Simulation summary

Within DFT (PBE), Al12P9SbAs2 in Cm (remark: doubtful) is found to have an average electron effective mass of 0.33 m_0. Within GLLB-SC, Sc2Ge2S5 in P-3m1 is found to have an average electron effective mass of 0.41 m_0.